Computed values

According to AFQMC on cohesion (against r2SCAN+rVV10), α-SSn in Pnma has a change in cohesive energy on going from DFT to auxiliary-field QMC of -0.02 eV per atom.

At the DFT-r2SCAN level, monoclinic CHf$_2$Ta in P2$_1$/m shows a total magnetic moment per atom of 0.00 μ_B/atom.

According to r2SCAN+rVV10, monoclinic IrS$_3$Sc in P2/c has a total magnetic moment per atom of 0.00 μ_B/atom.

At the DFT-r2SCAN level, hexagonal Fe$_3$GaSn$_2$ in P6/mmm shows a V/N of 17.1 Å³/atom.